Calculated properties

rev-vdW-DF2 predicts that the reaction Si3H8* → SiH3SiH2* + SiH3* on Ru/Si-terminated CsCl-type RuSi(110) precovered with 3.1 PF3 per nm² (0.97 nm² cell) (remark: this method missed its lab check on clean surfaces' barriers; an adsorbate has partly split; it may split as it lands; the saddle has no imaginary mode on a rigid slab; the barrier may be too low, as DFT didn't follow the whole path) has a reaction barrier measured from the adsorbed reactant of 1.04 eV.

rev-vdW-DF2 gives the bond-breaking step H2O* → OH* + hydrogen adatom on iridium (111) with a preadsorbed PF3 density of 2.9 nm⁻² (in-plane cell area 1.03 nm²) (remark: this method missed its lab check on clean surfaces' barriers) a reaction barrier measured from the adsorbed reactant of 0.83 eV, an activation energy of the reverse reaction from the separately adsorbed products of 0.54 eV and a transition-state energy relative to that on the clean surface, both referenced to the gas phase of 0.02 eV.

RPBE//rev-vdW-DF2 predicts that the dissociation of adsorbed HCOOH into adsorbed HCOO and H on Mo(110) at an EtCp precoverage of 2.3 nm⁻² (in-plane cell area 1.75 nm²) has a reaction barrier measured from the adsorbed reactant of 0.43 eV and an activation energy of the reverse reaction from the separately adsorbed products of 1.07 eV.

r2SCAN+rVV10//rev-vdW-DF2 gives the dissociation of adsorbed RhCl(PF3)2 into adsorbed Rh(PF3)2 and Cl on Al-precovered Rh(211) (5.6 Al atoms per nm²) (in-plane cell area 1.78 nm²) (remark: the same calculation in rev-vdW-DF2 missed its lab check on clean surfaces' barriers; an adsorbed state may be short-lived; it may split as it lands; the slab's lower magnetic state isn't used) a reaction barrier measured from the adsorbed reactant of 0.03 eV.

RPBE//rev-vdW-DF2 gives the reaction Si3H8* → SiH3SiHSiH3* + H* on Si-terminated CoSi2(111) precovered with 2.7 Me-amd per nm² (1.49 nm² cell, Me-amd: N,N'-dimethylacetamidinate) (remark: the layer has a lower arrangement that the search missed; the surface itself rearranges; the layer rearranges into a higher form than its reference, and a lower one may exist; the reactant is unbound in this method, so this means little) a reaction barrier measured from the adsorbed reactant of 1.13 eV.

optB88-vdW//rev-vdW-DF2 gives the reaction Al(hfac)I* → AlI* + hfac* on Al/Cu-terminated η2-CuAl(001) (axes b < c < a) (hfac: hexafluoroacetylacetonate) (remark: the same calculation in rev-vdW-DF2 missed its lab check; the barrier may be too low, as DFT didn't follow the whole path) a reaction barrier measured from the adsorbed reactant of 1.60 eV.

r2SCAN+rVV10//rev-vdW-DF2 gives the reaction Ru(CH2CHCHCH2)(PhEt)* → Ru(PhEt)* + CH2CHCHCH2* on Ru(10-15) precovered with 5.9 NH per nm² (1.69 nm² cell, PhEt: ethylbenzene) (remark: the same calculation in rev-vdW-DF2 missed its lab check on clean surfaces' barriers; the layer rearranges into a higher form than its reference, and a lower one may exist; the search may have missed a lower arrangement of the layer) a reaction barrier measured from the adsorbed reactant of 0.49 eV and a transition-state level on the energy profile, with the gas-phase reactant as zero of -2.73 eV.

optB88-vdW//rev-vdW-DF2 predicts that the reaction Al(Me-amd)Cl* → Al(Me-amd)* + Cl* on Al/Cu-terminated θ-CuAl2(101) (Me-amd: N,N'-dimethylacetamidinate) (remark: the same calculation in rev-vdW-DF2 missed its lab check) has a reaction barrier measured from the adsorbed reactant of 0.38 eV.

optB88-vdW//rev-vdW-DF2 gives the decomposition of N(CH3)2* to CH3NCH2* + H* over silicon-terminated NbSi2(10-12) with preadsorbed carbon (5.9 atoms/nm²) (in-plane cell area 1.53 nm²) (remark: the same calculation in rev-vdW-DF2 missed its lab check on clean surfaces' barriers; the surface itself rearranges; the layer rearranges into a lower form than its reference; the layer has a lower arrangement that the search missed; counts from the reactant's rearranged layer; the top may be too high, as its layer is in a higher form than the reactant's; the search may have missed a lower arrangement of the layer; the layer is metastable; a lower path, on which other bonds change too, may exist; the barrier may be too low, as DFT didn't follow the whole path) a reaction barrier measured from the adsorbed reactant of 1.35 eV.

RPBE//rev-vdW-DF2 gives the reaction AlH(Me-amd)* → AlH* + Me-amd* on Al-terminated NiAl(100) (Me-amd: N,N'-dimethylacetamidinate) a reaction barrier measured from the adsorbed reactant of 0.45 eV.

optB88-vdW//rev-vdW-DF2 gives the reaction Ru(dmbd)(CO)3* → Ru(dmbd)(CO)2* + CO* on Al-terminated RuAl(100) precovered with 1.2 dmbd per nm² (1.61 nm² cell, dmbd: 2,3-dimethylbutadiene) (remark: the same calculation in rev-vdW-DF2 missed its lab check on clean surfaces' barriers; the barrier may be far too high, as the path may not begin at the reactant's lowest pose; the saddle has no imaginary mode on a rigid slab) a reaction barrier measured from the adsorbed reactant of 1.00 eV.

r2SCAN+rVV10//rev-vdW-DF2 predicts that the reaction HfCp(NH)Cl* → HfCpNCl* + H* on Hf/N-terminated HfN(100) (remark: the same calculation in rev-vdW-DF2 missed its lab check; the barrier may be too low, as DFT didn't follow the whole path) has a reaction barrier measured from the adsorbed reactant of 1.48 eV.

optB88-vdW//rev-vdW-DF2 gives SiClI2* → SiClI* + I* on Si-terminated HfSi(210) (b < c < a) (remark: the same calculation in rev-vdW-DF2 missed its lab check) a reaction barrier measured from the adsorbed reactant of 0.05 eV.

optB88-vdW//rev-vdW-DF2 gives the dissociation of adsorbed Si2Cl6 into adsorbed SiCl2SiCl3 and adsorbed Cl on the Si-terminated (011) surface of IrSi (b < a < c setting) precovered with 19.1 Ir per nm² (in-plane cell area 1.57 nm²) (remark: the same calculation in rev-vdW-DF2 missed its lab check on clean surfaces' barriers; the surface itself rearranges; the saddle is mainly another motion than the bond's breaking) a reaction barrier measured from the adsorbed reactant of 0.12 eV and a transition-state level on the energy profile, with the gas-phase reactant as zero of -0.78 eV.

r2SCAN+rVV10//rev-vdW-DF2 predicts that the reaction SiH3CH3* → CH3* + SiH3* on Si-terminated tetragonal MoSi2(112) precovered with 3.6 (Cp) per nm² (in-plane cell area 1.65 nm²) (remark: the same calculation in rev-vdW-DF2 missed its lab check on clean surfaces' barriers; the barrier may be too high, as the path starts above the reactants' lowest state; the layer rearranges into a higher form than its reference, and a lower one may exist; the search may have missed a lower arrangement of the layer) has a reaction barrier measured from the adsorbed reactant of 2.61 eV and a transition-state level on the energy profile, with the gas-phase reactant as zero of 2.30 eV.

optB88-vdW//rev-vdW-DF2 gives the reaction Sc(Me-amd)Cp2* → Sc(CH3NC(CH3)NCH2)Cp2* + H* on Al/Sc-terminated Al3Sc(111) precovered with 15.3 Al per nm² (2.03 nm² cell, Me-amd: N,N'-dimethylacetamidinate) (remark: the same calculation in rev-vdW-DF2 missed its lab check on clean surfaces' barriers; the surface itself rearranges; the layer rearranges into a higher form than its reference, and a lower one may exist; only an estimate, as no saddle converged) a reaction barrier measured from the adsorbed reactant of 1.53 eV and a transition-state level on the energy profile, with the gas-phase reactant as zero of 0.32 eV.